rhombohedral CuIn4MnSe8 (R3m, No. 160), V_In^{0} center (6-fold site), supercell size: 28 atoms
functional: HSE12s
total spin magnetic moment of the cell: 5 μ_B
largest local magnetic moment (spin contribution): 4.199 μ_B

HfTa4VC4 (R-3m), neutral V vacancy, 40-atom cell
functional: GGA-PBEsol
electronic DOS in a window of about ±0.4 eV centered on the Fermi energy: 0.323 states/eV per atom

monoclinic AlInGa2PSb3 (Pm, No. 6), Zn_Ga center (next to 2 P and 2 Sb), 1-in-8 replacement
functional: GGA-PBEsol
calculated occupied-unoccupied gap: 0.000 eV

orthorhombic Pd2In (Pnma, No. 62), Pt_Pd center (site 1 of 2), 1-in-16 replacement
functional: r²SCAN
unit-cell edge length a: 5.664 Å
unit cell dimension b: 4.226 Å
unit-cell edge length c: 8.285 Å
mean dopant–neighbour distance over the 12 closest atoms: 2.874 Å
atomic volume change ΔΩ/Ω0: 0.058 %

ZrW2O8, sheet
functional: HSE
electron affinity: 4.9 eV

orthorhombic Sc3SeS2 (Immm, No. 71), V_Sc^{0} center (site 2 of 2), supercell size: 30 atoms
functional: optPBE-vdW
electronic DOS in a window of about ±0.4 eV centered on the Fermi energy: 0.505 states/eV per atom

La2AsTe (P4/mmm), (110) surface, 12.5 Å film
functional: GGA-PBEsol
surface energy σ: 0.5 J/m^2

TiSi2C3 (P3m1), Zr substituting for Ti, 1 in 9
functional: MACE-MPA-0 (machine-learned potential)
energy of substitution: 0.6 eV

alpha-zinc orthovanadate, As_Zn center (site 1 of 2), 1-in-6 replacement
functional: GGA-PBEsol
total spin magnetic moment of the cell: 1 μ_B
largest local magnetic moment (spin contribution): 0.405 μ_B

hexagonal RhAl6Ge2 (P-62m, No. 189), (10-10) facet, slab thickness = 11.6 Å
functional: HSE
electronic DOS in a window of about ±0.2 eV centered on the Fermi energy: 0.248 states/eV per atom

hexagonal Sc3RhIn3Sn2 (P-62m, No. 189)
functional: PET-OMAD-S (machine-learned potential)
compression modulus: 79 GPa

monoclinic HfZr3SeTe7 (Pm, No. 6), V_Te^{0} center (site 5 of 7), supercell size: 24 atoms
functional: r2SCAN+SOC
electronic DOS in a window of about ±0.4 eV centered on the Fermi energy: 0.409 states/eV per atom

orthorhombic ScCoSn4 (Fmmm, No. 69), Fe_Co center, 1-in-4 replacement
functional: HSE
remark: doubtful: the cells may be in different spin or electronic states, so their differences needn't come from the stated change
electronic DOS in a window of about ±0.4 eV centered on the Fermi energy: 0.395 states/eV per atom

monoclinic Cs2NbBr2I4 (C2/m, No. 12), (001) facet, slab thickness = 13.1 Å
functional: PET-MAD-S 1.6 (machine-learned potential)
surface energy σ: 0.1 J/m^2

scheelite-type LiBiF4, (001) facet, slab thickness = 5.6 Å
functional: GGA-PBEsol
surface energy σ: 0.6 J/m^2

tetragonal Mg2Ni4C (I4_1/amd, No. 141), (001) facet, slab thickness = 11.2 Å
functional: BLYP
electronic DOS in a window of about ±0.2 eV centered on the Fermi energy: 0.723 states/eV per atom

tetragonal Y2Co2Ga (P4/mbm, No. 127), V_Ga^{0} center, 30-atom supercell, elemental reference states
functional: SevenNet-l3i5 (machine-learned potential)
energy of formation: 1.8 eV

Sr4Ti3O10 (I4/mmm), Ga substituting for Ti (site 2 of 2), 16.7% Ga
functional: r2SCAN+D3(BJ)-ATM
remark: doubtful: the moment doesn't fit the electron count, so bands are partly filled on this k-mesh
total spin magnetic moment of the cell: 0.863 μ_B
largest local magnetic moment (spin contribution): 0.105 μ_B

In2Ga3AlSb6 (Pm), neutral Sb interstitial, 24-atom cell, from the pure elements
functional: r²SCAN
energy of formation: 3.3 eV

tetragonal WMo4Si3 (I4/mcm, No. 140), (101) facet, slab thickness = 4.4 Å
functional: r²SCAN
surface energy σ: 2.3 J/m^2

tetragonal La2Pt4InSi3 (P-4m2, No. 115), V_Si^{0} center (4-fold site), supercell size: 30 atoms
functional: HSE
electronic DOS in a window of about ±0.4 eV centered on the Fermi energy: 0.455 states/eV per atom

tetragonal TiIrAl5 (P4/mmm, No. 123), Ti_Al^{0} center (11-fold site), 28-atom supercell, elemental reference states
functional: BLYP
remark: doubtful: it includes the strain energy of another functional's geometry
energy of formation: 0.2 eV

monoclinic Mg3Zn5S5Se3 (Pm, No. 6), P_Se center (site 3 of 3), 1-in-6 replacement
functional: r²SCAN
remark: doubtful: the moment doesn't fit the electron count, so bands are partly filled on this k-mesh
total spin magnetic moment of the cell: 0.556 μ_B
largest local magnetic moment (spin contribution): 0.170 μ_B

Ca2SnO4 (Pbam), Ag substituting for Ca, 1 in 8
functional: vdW-DF
remark: doubtful: it includes the strain energy of another functional's geometry
energy of substitution: 6.9 eV